First-principles data

1. As1 Se1 Ta4 (P4mm): r2SCAN ρ_calc 12.92 g/cc, energy above the lowest-energy combination of other phases 41 meV atom⁻¹, cohesive energy of the solid 6.68 eV/atom, density of states at the Fermi level 0.37 per eV per atom
2. Ba2 In1 Sm1 Te5 (Cmc21): r2SCAN+rVV10 ρ_calc 5.91 g/cc, energy above the lowest-energy combination of other phases -14 meV atom⁻¹